Simulation summary

[HSE] H interstitial defect near the Al2O3–Al0.25Ga0.75N(0001) interface, Ga-face (0001) Al0.25Ga0.75N/amorphous Al2O3 interface 1, 1.2 Å on the a-Al2O3 side, bonded to 1 O in charge state +1, to 1 Al in charge state -1 (remark: one site in one model; shallow levels aren't counted; its depth differs with its charge): charge state with minimum formation energy at the Al0.25Ga0.75N VBM = 1 e, stable charge state for the Fermi level at the Al0.25Ga0.75N conduction band minimum = -1 e
[TASK] an N vacancy near the interface of Si3N4 on the polar faces of Al0.25Ga0.75N, 3.3 Å into the Al0.25Ga0.75N from interface 2, the N face, (000-1), of Al0.25Ga0.75N against Si3N4, at a site bonded to 1 Al + 3 Ga (remark: one site in one model; shallow levels aren't counted): charge state with minimum formation energy at the Al0.25Ga0.75N VBM = 3 e, stable charge state for the Fermi level at the Al0.25Ga0.75N conduction band minimum = -1 e
[HISS] a Ga dangling bond (backed by three N) near the interface of SiO2 on the polar faces of Al0.25Ga0.75N, 0.6 Å into the Al0.25Ga0.75N from interface 1, the metal face, (0001), of Al0.25Ga0.75N against SiO2 (remark: one site in one model; shallow levels aren't counted): charge state with minimum formation energy at the Al0.25Ga0.75N VBM = 1 e, stable charge state for the Fermi level at the Al0.25Ga0.75N conduction band minimum = -1 e